Computed values

Task: estimate the HSE06 on r2SCAN geometries result for a Ga atom (bonded to 4 O; 3.99 Å from the defect) at an O vacancy (charge 0; the missing O was bonded to 1 In, 1 Ga and 1 Zn; nearest metals Ga at 1.5 Å, In at 1.9 Å, Zn at 3.0 Å, Zn at 3.4 Å and Zn at 3.7 Å) in underdense amorphous InGaZnO4 of density 5.24 g/cm³ (remark: such values missed their lab check; a learned potential made the glass; the sign means little, as η is near 1).
Answer: gallium-71 quadrupolar coupling C_Q -18.6 MHz